DFT results

| Compound | Symmetry | System | Functional | Remark | Result |
|---|---|---|---|---|---|
| thallium zinc phosphate | P21, #4 | - | r²SCAN | - | elastic modulus c44 23.9 GPa; elastic modulus c55 20.1 GPa; elastic modulus c66 16.3 GPa; elastic modulus c15 -3.1 GPa; elastic modulus c25 4.9 GPa; elastic modulus c35 -4.0 GPa |
| MgFeCr4O8 | Cm | at 600 K | r²SCAN+U | - | cubic anharmonicity of the forces at classical thermal amplitudes as a percentage of the harmonic term 21; four-phonon percentage of the total scattering rate of heat-carrying phonons 15; coherence contribution to lattice thermal conductivity in percent 5 |
| Bi2InSe4 | R-3m | - | r²SCAN+rVV10 | - | average volume per atom 27.7 Å³ per atom |
| Zn2GeSiAs4 | I-4 | - | r²SCAN | - | n_o 3.470; refractive index for polarisation parallel to the c-axis 3.521 |
| Ca3YAs3 | P213, #198 | temperature: 600 K | r²SCAN | - | cubic anharmonicity of the forces at classical thermal amplitudes as a percentage of the harmonic term 23; four-phonon percentage of the total scattering rate of heat-carrying phonons 14; coherence contribution to lattice thermal conductivity in percent 31 |
| ErO(OH) | P21/m | - | r²SCAN | - | H a-axis RMS displacement at 298 K 0.105 angstrom; r.m.s. amplitude of vibration of hydrogen parallel to the b axis at 298 K 0.303 angstrom; √⟨u_c²⟩ of H at 298 K 0.208 angstrom |
| BaSrCa2Se4 | P2/m, #10 | temperature: 300 K | r²SCAN+rVV10 | - | 50% quantile of the κ_L-weighted phonon frequency distribution for a 100 nm grain size 66 cm^-1; 90% quantile of the κ_L-weighted phonon frequency distribution for a 100 nm grain size 125 cm^-1 |
| Be2Si2AsP3 | C2 | holes | r²SCAN with spin–orbit coupling | - | thermopower at 600 K for a doping level of 1e+18 cm⁻³ 625 μV K⁻¹; thermopower at 600 K for a doping level of 1e+19 cm⁻³ 428 μV K⁻¹; thermopower at 600 K for a doping level of 1e+20 cm⁻³ 239 μV K⁻¹; thermopower at 600 K for a doping level of 1e+21 cm⁻³ 88 μV K⁻¹ |
| Eu3As2S8 | R-3c, #167 | temperature: 300 K | r²SCAN+rVV10 | - | cubic anharmonicity of the forces at classical thermal amplitudes as a percentage of the harmonic term 21; four-phonon percentage of the total scattering rate of heat-carrying phonons 20; coherence contribution to lattice thermal conductivity in percent 44 |
| SrNiP2O7 | P21/c, #14 | - | r²SCAN+U and HSE06 | - | low-frequency dielectric constant 7.0 |
| Cs6AlSb3 | P21/m, #11 | temperature: 300 K | r²SCAN+rVV10 | - | lattice thermal conductivity along the a axis within a single 100 nm grain 0.31 W/m·K; κ_L along b in a single 100 nm grain 0.39 W/m·K; κ_L ∥ c (within one 100 nm grain) 0.30 W/m·K |
| Ba2GeTe5 | Cm, #8 | temperature: 300 K | r²SCAN+rVV10 | - | cubic anharmonicity of the forces at classical thermal amplitudes as a percentage of the harmonic term 24; four-phonon percentage of the total scattering rate of heat-carrying phonons 16; coherence contribution to lattice thermal conductivity in percent 33 |
| KLiS | P4/nmm, #129 | - | r²SCAN | - | E_f -1.43 eV atom⁻¹ |
| La3Bi5O12 | I-43m | - | r²SCAN | - | low-frequency dielectric constant 18.9 |
| SnGe3Te4 | Pmn21, #31 | n-type conduction | r²SCAN with spin–orbit coupling | The undoped crystal's own electrons and holes change the coefficient by 10 μV/K or more up to 10¹⁸ per cm³ at 600 K and up to 10¹⁹ at 900 K, and the second set's often at heavier doping and lower temperature too. Those values, of which some even have their sign reversed, hang on the gap, and on giving electrons and holes the same relaxation time. r2SCAN usually makes a gap too narrow. HSE06 gives these bands a gap of 0.64 eV | thermopower at 600 K for a doping level of 1e+18 cm⁻³ -258 μV K⁻¹; thermopower at 600 K for a doping level of 1e+19 cm⁻³ -451 μV K⁻¹; thermopower at 600 K for a doping level of 1e+20 cm⁻³ -277 μV K⁻¹; thermopower at 600 K for a doping level of 1e+21 cm⁻³ -132 μV K⁻¹ |
| BaPdF4 | I4/mcm, #140 | - | r²SCAN | - | maximum polar-mode LO frequency ω_LO 557 cm^-1 |
| gold monosulfide | C2/m, #12 | - | r²SCAN+rVV10 | - | Au a-axis RMS displacement at 298 K 0.137 angstrom; r.m.s. amplitude of vibration of gold parallel to the b axis at 298 K 0.114 angstrom; √⟨u_c²⟩ of Au at 298 K 0.104 angstrom; S a-axis RMS displacement at 298 K 0.133 angstrom; r.m.s. amplitude of vibration of sulfur parallel to the b axis at 298 K 0.102 angstrom; √⟨u_c²⟩ of S at 298 K 0.115 angstrom |
| CdBe2Se3 | Fdd2 | electrons | HSE06 with spin–orbit coupling | - | thermopower at 600 K for a doping level of 1e+18 cm⁻³ -453 μV K⁻¹; thermopower at 600 K for a doping level of 1e+19 cm⁻³ -267 μV K⁻¹; thermopower at 600 K for a doping level of 1e+20 cm⁻³ -127 μV K⁻¹ |
| Ag2CdSiSe4 | I-42m, #121 | - | r²SCAN+rVV10 and r²SCAN | - | largest thickness-shear coupling k² 3.8 %; maximum clamped-film piezoelectric constant e_31,f 0.30 C m⁻²; maximum energy harvesting figure of merit 1.0 GPa |
| ZrSeS | P21/m, #11 | - | r²SCAN+rVV10 | - | phonon cutoff frequency 332 cm^-1; highest long-wavelength LO phonon frequency ω_LO 328 cm^-1; mean vibrational frequency 184 cm^-1; Debye temperature Θ_D based on the mean phonon frequency ⟨ω⟩ 352 K; largest gap in the phonon spectrum 0 cm^-1; zero-point energy 34.2 meV atom⁻¹ |
| CuZn2AlS4 | I-42m, #121 | n-type conduction | HSE06 with spin–orbit coupling | - | peak thermoelectric power factor per relaxation time at 600 K for a thermopower magnitude of 100 μV/K or more 5.3 ×10¹⁰ W/(m K² s); peak thermoelectric power factor per relaxation time at 900 K for a thermopower magnitude of 100 μV/K or more 11 ×10¹⁰ W/(m K² s) |
| 2H-LiNbS2 | - | temperature: 600 K | r²SCAN | - | heat-carrier mean free path (median) 14 nm; thermal-conductivity-weighted median phonon group velocity 3.3 km/s; τ_median of heat-conducting phonons 5.1 ps |
| Ca5As4P4 | C2/m, #12 | temperature: 600 K | r²SCAN | - | lattice contribution to the thermal conductivity 1.6 W/m·K; κ_L (isotopically pure) 1.6 W/m·K; lattice thermal conductivity of a polycrystal with 100 nm grains 1.3 W/m·K; thermal diffusivity α (lattice only) 0.94 mm²/s; C_V 1.69 MJ/(m³ K); C_v-weighted anharmonic phonon linewidth as % of frequency 5.2 |
| Ag2NiVS4 | P-42m, #111 | - | r²SCAN+U and HSE06 | - | frequency of the strongest IR mode 415 cm^-1; intensity of the strongest infrared line 324 km/mol; total IR intensity 526 km/mol; maximum polar-mode LO frequency ω_LO 428 cm^-1 |